Formula & Space group & System & Theory & Result \\
\hline
YCu2Sn & Fm-3m, #225 & - & PET-MAD-S 1.6 (machine-learned potential) & C44 34.98 GPa; Voigt-Reuss-Hill Poisson ratio ν_VRH 0.330; longitudinal sound speed in the polycrystalline material 3.985 km s⁻¹; polycrystalline transverse sound velocity 2.009 km s⁻¹; elastic Debye temperature θD 256.0 K \\
CaCu4In & F-43m & -0.75% uniaxial strain along [001] & WC & average DOS within approximately ±0.2 eV of the Fermi level 0.483 states/eV per atom \\